Computed values

PBEsol gives the 180° DW on (010) in o-ZrO2 (Pca21) (with the tetragonal pattern reversed and the polar layers in register, which is locally Pbca, strained across the polar axis by +1.5% along a and 0% along b) (remark: not checked against measurements) a wall energy of -3.2 mJ/m², a barrier for the whole wall to move one step (with oxygen staying in its cation tetrahedron) of 527.4 mJ/m² and a change in polarization across the wall (with oxygen staying in its cation tetrahedron) of 103.1 μC/cm². rev-vdW-DF2 predicts that the Sn vacancy in free-standing puckered monolayer SnS (remark: such values missed their lab check) has a transition level above valence band (0/-2) of 0.61 eV, a transition level below conduction band (0/-2) of 0.90 eV and a transition level relative to the vacuum level (0/-2) of -4.18 eV. DD-r2SCAN + one-dimensional multiphonon theory with HSE06 coupling gives a Hf-on-Ga substitution in ZB GaAs (μ_tot(q = +1) = 0 μB, μ_tot(q = 0) = 1 μB) (remark: other routes probably dominate; such values missed their lab check badly, and real capture can be far faster) a direct multiphonon capture cross-section at 300 K (electron capture at charge +1) of 3.7e-20 cm². r2SCAN gives Pca2₁ Hf0.5Zr0.5O2 with 6.25% Nb on cation sites and 3.12% N on anion sites (zero stress, single Hf15Zr15Nb2O62N2 SQS, single domain, axis 1 ∥ long axis, axis 3 ∥ P (fluorite reference)) (remark: not checked against measurements) an elastic constant C44 of 90 GPa, an elastic constant C55 of 85 GPa and an elastic constant C66 of 124 GPa. r2SCAN predicts that a F–F defect pair (F_{O}–F_{i}) in monoclinic Ga1 In1 O4 Zn1 in P2/m, monoclinic (Ga and Zn in ordered rows, defect charge 0, O site: O–Ga 1.89–1.90 Å (×2), O–Zn 1.99–2.34 Å (×2)) has a Bader charge of Ga (one atom 1.6 Å from the defect's centre) of 2.02 e, a Bader charge of Zn (one atom 2.3 Å from the defect's centre) of 1.35 e, a Bader charge of O (one atom 2.4 Å from the defect's centre) of -1.30 e, a Bader charge of Zn (one atom 2.5 Å from the defect's centre) of 1.33 e, a Bader charge of O (one atom 2.5 Å from the defect's centre) of -1.29 e and a Bader charge of Ga (one atom 2.8 Å from the defect's centre) of 1.95 e. ωB97M-V without VV10//ωB97X-D3(BJ) predicts that gaseous ZrEtCl2 (name: dichloro(ethyl)zirconium) has a dipole moment of 3.36 D. optB88-vdW//r2SCAN+rVV10 gives the reaction [C5H7O2]* + Mo(C6H6)2 → [C5H7O2]Mo(C6H6)* + C6H6 at a full inhibitor layer of acetylacetone (enol) (bound by Hacac + NH2* → C5H7O2* + NH3; 3.4 per nm²) on a-Si3N4 surface bearing 4.3 NH2 groups and 4.3 NH groups per nm² (1.16 nm² supercell) (remark: not checked against measurements; a structure isn't fully relaxed; its edge-sharing tetrahedra may be unusually reactive; one patch of a glass that a learned potential made; the slab has a lower form) a reaction energy (from the separated reactants to the adsorbed products) of 0.30 eV and a reaction energy (from the separated reactants to the separated products) of 0.90 eV. BEEF-vdW on rescaled rev-vdW-DF2 geometries predicts that S in place of one Co atom 3.0 Å below the Co/Si-terminated CoSi(100) surface (S relaxes off the site) (remark: the same calculation in rev-vdW-DF2 missed its lab check on pure metals) has a segregation energy (from the like site 4.3 Å deep, negative if this site is favored) of -0.92 eV. transition-state theory on optB88-vdW//r2SCAN+rVV10 predicts that (cyclopentadienyl)tris(dimethylamido)hafnium adsorbed on a full inhibitor layer of HCOOH (bound by HCOOH → CHO2* + ½ H2; 6.7 per nm²) on clean Cu(111) surface (1.48 nm² supercell) (remark: not checked against measurements; with estimated vibrations) has a Arrhenius activation energy of molecular desorption (250 °C) of 1.04 eV, a log10 of the rate constant of molecular desorption in s⁻¹ (150 °C) of 6.7, a log10 of the rate constant of molecular desorption in s⁻¹ (250 °C) of 9.1 and a log10 of the rate constant of molecular desorption in s⁻¹ (350 °C) of 10.7. transition-state theory on HSE06-D3(BJ)//r2SCAN+rVV10 gives the reaction SiH2Cl* → SiHCl* + H* (decomposition of an adsorbed fragment; the group's H moves to a surface Si atom that is three or more bonds from its site, and its Si atom bonds to a surface C atom that is two bonds from its site) at the two atoms of one dimer (Si-SiH2Cl and Si-Cl) on otherwise bare Si(001)-2×1 with one C atom in the nearest like top site that isn't bonded to the site (2.36 nm² surface cell) (remark: r2SCAN+rVV10 missed its lab check on barriers; a lower path may exist; its electronic state is in doubt; the reference surface relaxed to a lower form) a log10 of the rate constant of crossing the barrier in s⁻¹ (400 °C) of 1.2, a log10 of the rate constant of crossing the barrier in s⁻¹ (600 °C) of 3.8, a log10 of the rate constant of crossing the barrier in s⁻¹ (800 °C) of 5.5 and a log10 of the rate constant of crossing the barrier in s⁻¹ (1000 °C) of 6.6. PBEsol gives ZrO2 (polar orthorhombic, Pca2_1) co-doped with Y on 12.5% and Ce on 6.25% of cation sites, with charge-compensating vacancies on 3.12% of the O sublattice (zero stress, single Zr26Y4Ce2O62 SQS, single domain, axis 1 ∥ long axis, axis 3 ∥ P (fluorite reference)) (remark: not checked against measurements; the polar phase is strongly distorted) a piezoelectric constant d33 of -0.7 pm/V, a piezoelectric constant d31 of 3.8 pm/V, a piezoelectric constant d32 of -2.2 pm/V, a piezoelectric constant d15 of 1.5 pm/V, a piezoelectric constant d24 of 17.5 pm/V and a piezoelectric constant d33,f of a clamped film (along c) of -0.47 pm/V. r2SCAN on r2SCAN+rVV10 geometries gives a C atom (in C6H16HfN2; bonded to 3 H and C; one of 2 alike) of the adsorbed product of the step O-H* + O-Hf(NEtMe)3* → (O)2Hf(NEtMe)2* + HNEtMe (earlier: Hf(NEtMe)4 binds at O-H and loses NEtMe as HNEtMe) on hydroxylated hexagonal La2O3(0001), with 10.0 OH per nm² (coverage 0.83 per nm²) (remark: one of several forms of this termination; the surface is metastable, as it has a lower form; the product may have lower forms; a little less sure, as it converged slowly) a Bader charge of C (with the core hole, counting its charge) of -1.08 e and an adsorbate's gain of Bader electrons with the core hole (which overstates the charge transfer) of 0.11. ωB97M-V//ωB97X-D3(BJ) predicts that gaseous InFI2 (name: fluorodiiodoindium) has a In 5s share of the extra electron's orbital in the relaxed anion of 37 %, a I 5p share of the extra electron's orbital in the relaxed anion of 32 %, a In 5p share of the extra electron's orbital in the relaxed anion of 20 %, a F 2p share of the extra electron's orbital in the relaxed anion of 5 %, a share of the extra electron's orbital in the relaxed anion that lies outside the free atoms' occupied shells of 6 % and a root-mean-square radius of the extra electron's orbital in the relaxed anion of 2.4 Å. ωB97X-D3(BJ) predicts that gaseous GeMe3Cl⁺ (doublet, cation of: chlorotrimethylgermane) has a largest C-Ge-Cl angle of 114 degrees. ωB97M-V//ωB97X-D3(BJ) predicts that the gas-phase dissociation Co(SiCl3)⁺ (rearranged) → Co⁺ + SiCl3 (remark: not checked against measurements; a ground state's spin is unsure) has a dissociation energy at 0 K of 2.11 eV. HSE06 gives ε1-Cu3Ge in Pmmn (r2SCAN structure, axes a < c < b) a mean Fermi velocity of 11.8 ×10⁵ m/s.